Simulation summary

At the DFT-PBEsol level, tetragonal WPd<sub>3</sub> [I4/mmm] (ε_[110] = -1%, uniaxial) shows a density of states within about 0.2 eV of the Fermi energy of 0.636 states/eV per atom, a mean Fermi speed of 3.982 10⁵ m/s, an E(ε) − E(0) of 1.467 meV/atom and a longitudinal stress in uniaxial tension (+) or compression (−) of -3.347 GPa.
According to r2SCAN+D3(BJ)-ATM, HfVInN [P-3m1] (on the lattice of HfTiInN) has a density of states within about 0.2 eV of the Fermi energy of 0.476 states/eV per atom.